DFT results

With DFT-HSE06, we obtain for the point defect C_i in wurtzite AlN (charge +1, spin 1/2, about Cs symmetry, nucleus: Al with 4 N at 1.85 to 1.91 Å, 1.91 Å from the atom with the most spin) (remark: the isotropic part lacks core polarization) an a_iso(²⁷Al) of -5.84 MHz and a ²⁷Al anisotropic hyperfine constant b (A∥ = a + 2b) of -0.70 MHz.
Calculations on Hf0.5Zr0.5O2 in space group Pca2₁ (No. 29) ((011)-oriented film at +2% biaxial strain, single Hf16Zr16O64 special quasirandom structure) with r2SCAN+rVV10 (remark: not checked against measurements) yield a unit-cell parameter a of 5.355 Å, a lattice parameter b of 5.046 Å and a lattice parameter c of 5.083 Å.
Calculations on aqueous [Cu(C5HF6O2)(H2O)2] (distorted tetrahedral, singlet, ligand bound by 2 carbonyl O; ligand, in any protonation state: hexafluoroacetylacetonate) with ωB97M-V/SMD//B3LYP-D4 with no outer waters yield a HOMO energy of -8.230 eV, a lowest unoccupied molecular orbital (LUMO) energy (state may be diffuse) of -0.005 eV, a ΔE_solv (continuum model) of -64.1 kJ/mol and a μ of 7.78 D.
Calculations on the v_In-Sn_In complex in ZnGaInO4 in P2/m (Ga and Zn ordered in rows, charge -1, spin 1/2, on the In site with 6 O at a mean 2.19 Å and the In site with 6 O at a mean 2.19 Å, about C1 symmetry, nucleus: Sn with 6 O at 1.98 to 2.19 Å, part of the defect, 5.31 Å from the atom with the most spin) with DFT-HSE06 (remark: the isotropic part lacks core polarization) yield a tin-119 hyperfine tensor eigenvalue with the smallest absolute value of 1.56 MHz, a ¹¹⁹Sn HFC tensor principal value (second largest in magnitude) of 2.18 MHz and a largest-magnitude principal value of the ¹¹⁹Sn hyperfine tensor of 2.30 MHz.